DFT results

clean m-ZrO₂(1̄11), Cl atom (bonded to Cl) of intact adsorbed Cl2, surface coverage 0.75 nm⁻² / r²SCAN ΔSCF on r²SCAN+rVV10 geometries (remark: not checked against measurements; at best metastable, as a reacted form is lower) / ΔBE_initial(Cl 2p3/2) vs Cl bonded to Cl in gas-phase Cl₂: -0.24 eV
α-cristobalite SiO2(101) with 4.9 single silanols per nm², band of the symmetric C-H stretch of CH3 bonded to C (4 modes per cell) at the reacting site after the step O-SiMe3* + [AlMe2(OiPr)]2 → O-Al2Me3(OiPr)2* + SiMe4 (earlier: SiMe3(NMe2) binds at O-H and loses NMe2 as HNMe2), 1.6 nm² cell / GGA-PBEsol (remark: the product may have lower forms) / mean length of the bonds involved in the stretch: 1.104 Å